{"compound": "NbN", "space_group": "P-6m2", "system": "interstitial Ni", "method": "DFT (r2SCAN)", "Bader charge on Ni [e]": -0.24, "local magnetic moment on Ni [Bohr magnetons]": 0.25, "relaxation volume [Å3]": 13.5, "nearest Ni–N separation [Å]": 1.85, "nearest Ni–Nb separation [Å]": 2.35}